DFT results

Calculations on the (001) surface of PdTa2 [P4/nmm, no. 129] (9.3 Å slab) with r²SCAN+D3(BJ)-ATM yield a surface energy γ of 3.7 J/m2.
With HSE12, we obtain for the (110) surface of InIr2W [P4/mmm, no. 123] (16.1 Å slab) (remark: doubtful: it includes the strain energy of another functional's geometry) a surface energy γ of 2.4 J/m2.
Calculations on the (010) surface of Ba3O6Tc [C2/m, no. 12] (6.0 Å slab) with MACE-MPA-0 (machine-learned potential) yield a surface energy γ of 0.4 J/m2.
With SevenNet-l3i5 (machine-learned potential), we obtain for the (101) surface of InBi (indium bismuthide) [P4/nmm, no. 129] (10.4 Å slab) a surface energy γ of 0.3 J/m2.